## Fe9Ga2Ge3Te8 (space group P-6m2)
r2SCAN results
ΔHf: -0.14 eV/atom

## Sc2HfIr3 (space group Cmmm)
r2SCAN results
ΔHf: -1.08 eV/atom

## LiCuBe6Al (space group R3m)
r2SCAN results
ΔHf: -0.07 eV/atom

## SiO2 (space group C2/c)
PBE0 results
ΔHf: -2.88 eV/atom
experiment: SiO2 (low-temperature quartz, P3121): formation enthalpy = -911.5 kJ/mol (298 K)

## La4Ga6O15 (space group Ima2)
r2SCAN results
ΔHf: -2.78 eV/atom

## YInSn2 (space group P4/mmm)
PBEsol results
ΔHf: -0.51 eV/atom

## Ti3CrC4 (space group P63/mmc)
r2SCAN results
ΔHf: -0.72 eV/atom

## Ta2Ru4ZnSi (space group P4/mmm)
r2SCAN+rVV10 results
ΔHf: -0.61 eV/atom

## BPH4 (space group Pmma)
r2SCAN+rVV10 results
ΔHf: -0.17 eV/atom

## ZnInON (space group Pca21)
r2SCAN+rVV10 results
ΔHf: -0.88 eV/atom

## ScInSe2 (space group R-3m)
r2SCAN+rVV10 results
ΔHf: -1.36 eV/atom

## GeSi4C5 (space group I-4)
r2SCAN results
ΔHf: -0.17 eV/atom

## Be6Si4CO12 (space group I-43m)
r2SCAN results
ΔHf: -2.71 eV/atom

## Zr3Pd (space group Cmcm)
r2SCAN results
ΔHf: -0.34 eV/atom

## KZnAs (space group P-6m2)
r2SCAN+rVV10 results
ΔHf: -0.58 eV/atom

## Cs2LuGaO4 (space group P1)
r2SCAN results
ΔHf: -2.42 eV/atom